Simulation summary

neutral complex [Au(NH2OH)(OH)] in water, linear, singlet, ligand bound by 1 amine N, protonated at O on N; ligand, in any protonation state: hydroxylamine
functional: B3LYP-D4/C-PCM with no outer waters
bond distance between the gold centre and the ligand's amine N atom: 2.066 Å
bond length R(Au–OH): 2.005 Å